Compound	Space group	Functional	Formation energy [eV per atom]
TaW₃O₁₂(NO₂)	#166	r2SCAN+U	-1.96
calcium cadmium oxide CaCd₃O₄	#221	r2SCAN+rVV10	-1.81
lead hafnium titanium oxide Pb₂HfTiO₆	#7	r2SCAN	-2.64
magnesium ruthenium selenide MgRuSe₄	#33	r2SCAN	-0.68